Compound, Space group, Theory, Result
FeMn2N3(130) surface, "C2/c, #15", r2SCAN, surface energy 1.16 J/m²
InLa4CsTe4, "R-3m, #166", r²SCAN+rVV10, calculated band gap 0.00 eV
TcTa7ZnCu7N16(120) surface, "C2/m, #12", r2SCAN, ionization potential 4.22 eV
GaRu3, "P63/mmc, #194", r2SCAN, net magnetic moment 0.59 μB per atom